First-principles data

We ran rev-vdW-DF2 on Al(N(CH3)2) adsorbed on Mo(110) and found that its total net Bader charge summed over the adsorbate atoms is 0.11 e, its work function change upon adsorption at one adsorbate per 1.12 nm² is -0.70 eV and its maximum harmonic vibrational wavenumber of the adsorbate is 2973 1/cm.